Computed values

When a $\mathrm{Cr_{Al}}$ center in α-aluminum oxide (charge state -1, 4 unpaired electrons) is calculated with PBEsol (remark: sensitive to a small gap between the defect's levels), the force constant k of the Cr–O stretch (2 nearest O atoms) is 9.1 eV/Å², the Cr–O bond-stretching force constant k (3rd closest O atom) is 5.7 eV/Å², the Cr–O stretching force constant for the 4th nearest O atom is 4.2 eV/Å², the Cr–O stretching force constant for the 5th nearest O atom is 3.8 eV/Å² and the Cr–O stretching force constant for the 6th nearest O atom is 2.8 eV/Å².